{"formula": "melt-quenched amorphous InGaZnO₄ (quench rate 3 K/ps)", "case": "O atom (bonded to 3 In and 1 Zn; 3.43 Å from the defect) at an O vacancy (charge +2; the missing O was bonded to 1 In and 2 Ga; nearest metals Ga at 2.2 Å, In at 2.5 Å, Ga at 2.7 Å, Ga at 3.2 Å and In at 3.7 Å)", "xc": "HSE06 on r²SCAN geometries", "remark": "such values missed their lab check; a learned potential made the glass; includes a lasting rearrangement of the glass; the sign means little, as η is near 1", "¹⁷O C_Q [MHz]": 2.56}